Computed values

Compound  Space group  Functional  net magnetization [μ_B/atom]
Ba2TiSiP4  I-4  r²SCAN  0.0
Mn3Li  No. 225  r²SCAN  1.0